Al(iPr-amd)I2 adsorbed on Al/Cu-terminated θ-CuAl2(101), iPr-amd: N,N'-diisopropylacetamidinate by rev-vdW-DF2 (remark: some starts fell apart, so it may be short-lived) => shortest bond from adsorbate Al to surface Cu 2.37 Å, shortest bond from adsorbate Al to surface Al 3.12 Å, shortest bond from adsorbate N to surface Al 1.96 Å, shortest bond from adsorbate I to surface Al 2.85 Å, longest C-C bond length within the adsorbate 1.54 Å, Al-N bond length within the adsorbate 1.94 Å
Al(CH3CH(CH2)CH3)I2 adsorbed on Al/Cu-terminated η2-CuAl(001) (axes b < c < a) by rev-vdW-DF2 => shortest bond from adsorbate Al to surface Cu 2.37 Å, shortest bond from adsorbate I to surface Al 2.77 Å, Al-C bond length within the adsorbate 1.99 Å, longest C-C bond length within the adsorbate 1.54 Å, Al-I bond length within the adsorbate 2.76 Å